Formula & Symmetry & System & Method & Remark & Isotropic ¹⁷O HFCC [MHz] & Anisotropic ¹⁷O hyperfine coupling constant b (A∥ = a + 2b) [MHz] & ¹⁷O quadrupole coupling constant [MHz] & N↑ − N↓ in the atom's Voronoi cell [electrons] \\
\hline
α-quartz silica & No. 154 & F replacing O next to a H interstitial, charge +1, spin 1/2, about C1 symmetry, nucleus: O with 2 Si at 1.57 to 1.62 Å, 2.25 Å from the atom with the most spin & DD-PBE0 on HSE06 geometries & this charge is never the stable one & -47.9 & -9.41 & -5.96 & 0.050 \\